HfSTe, two-dimensional structure
functional: optB86b-vdW
workfunction: 4.76 eV

niobium sulfide NbS2, two-dimensional structure
functional: LDA
workfunction: 6.29 eV

TaS2, sheet, two layers, parallel, S over Ta
functional: PBE+D3(BJ)
workfunction: 5.93 eV